{"compound": "InGa₅P₂As₄", "space_group": "No. 6", "system": "-1.2% biaxial strain in the (001) plane", "method": "PET-OMAD-S (machine-learned potential)", "energy relative to the unstrained cell [meV/atom]": 2.917, "mean in-plane stress, positive in tension [GPa]": -1.778}